* β-Si3N4, Ge–C defect pair (GeSi–CSi), charge -1, spin 1/2, about C1 symmetry, nucleus: C with 3 N at 1.43 to 1.45 Å, part of the defect and with the most spin: DFT-HSE06 ¹³C hyperfine A-tensor eigenvalue closest to zero 85.8 MHz, ¹³C hyperfine principal value A_2 (intermediate in magnitude) 86.4 MHz, ¹³C hyperfine principal value A_zz (largest in magnitude) 311 MHz, core spin-polarisation contribution to the ¹³C Fermi contact term -91.2 MHz
* cleavage of Al(CH3)2Cl* into Al(CH3)2* + Cl* on an Al3Ta(110) slab terminated by Al and pre-covered by 3.6 N(CH3)2 per nm², cell cross-section 1.4 nm^2: rev-vdW-DF2 (remark: this method missed its lab check on clean surfaces' barriers; the layer rearranges into a higher form than its reference, and a lower one may exist) E_TS − E_IS, with the adsorbed reactant as initial state 0.60 eV, E_TS relative to the gas-phase reactant -0.09 eV
* Cl/Si(100)-(2×1) (1 ML, one Cl per dimer atom), C atom (in C4H11O3P; bonded to 3 H and C) of reacted BuPO3H2 (bonded to the surface, from which Cl came loose), adsorption density 0.42 nm⁻²: HSE06 ΔSCF on r2SCAN+rVV10 geometries (remark: its lab check passed, but had no case like this; other products may be lower) C 1s core ionization energy (relative to the vacuum level of the surface with no adsorbate, calibrated using one experimental peak) 290.24 eV
* baddeleyite (ZrO2), Sr–Si defect pair (SrZr–SiZr), charge -1, spin 1/2, about C1 symmetry, nucleus: Sr with 8 O at 2.27 to 3.05 Å, part of the defect, 4.59 Å from the atom with the most spin: r2SCAN on HSE06 geometries (remark: this charge is never the stable one; the isotropic part lacks core polarization) isotropic ⁸⁷Sr hyperfine coupling constant -5.09 MHz, ⁸⁷Sr anisotropic hyperfine coupling b (A∥ = a + 2b) -1.50 MHz